DFT results

In the lab, Cs2CdSn3Se8 (P212121) shows a band gap of 2.16 eV (orthorhombic). Cs₂CdSn₃Se₈ (P2₁2₁2₁, No. 19) was studied in PBE+D3, where its calculated VBM–CBM gap equals 1.07 eV.

Experimentally, Zn2SiO4 (R-3) has a band gap of 5.4 eV (willemite). Within DFT (PBEsol), willemite (Zn₂SiO₄) is found to have a calculated VBM–CBM gap of 2.84 eV.

Na₂CdGe₂Se₆ (Cc, No. 9) was studied in BLYP (remark: it relaxed far from the starting structure), where its calculated VBM–CBM gap equals 1.16 eV.

As measured, CsGdCdSe3 (Cmcm) has a band gap of 2.54 eV (single crystal, (001) face). Within DFT (PBEsol), CsGdCdSe₃ (Cmcm, No. 63) is found to have a calculated VBM–CBM gap of 1.51 eV.